First-principles data

Calculations on In4GaPSb4 (Imm2) with LDA yield a volume of 31 Å³ per atom.